DFT results

Formula & Symmetry & Case & Functional & Result \\
\hline
SnPt$_2$Ti$_2$Si & No. 115 & - & HSE & calculated min. direct gap 1.500 eV; direction-averaged hole mass m$_h$ (harmonic mean) 0.663 m_e \\
Ca$_2$TeF$_2$ & No. 139 & keeping the Sr$_2$TeF$_2$ lattice & r²SCAN & calculated min. direct gap 2.719 eV \\